First-principles data

| crystal | system | functional | remark | d_TS(I-H), breaking bond [Å] | modulus of the imaginary harmonic frequency of the transition structure on a rigid slab [cm^-1] | net adsorbate charge at the transition state from Bader analysis [e] | ZPE(TS) − ZPE(reactant state) [eV] |
|---|---|---|---|---|---|---|---|
| the reaction HI* → H* + I* on Mo(110) precovered with 2.9 (CH3)3CN per nm² | 1.75 nm² cell | rev-vdW-DF2 | the saddle is mainly another motion than the bond's breaking | 1.77 | 188 | -0.17 | 0.00 |